First-principles data

crystal & symmetry & case & functional & remark & surface energy [J/m2] \\
\hline
WMo$_{2}$ (0 1 0) surface & C2/m, monoclinic & 6.6 Å thin film & vdW-DF2 & doubtful: it includes the strain energy of another functional's geometry & 2.62 \\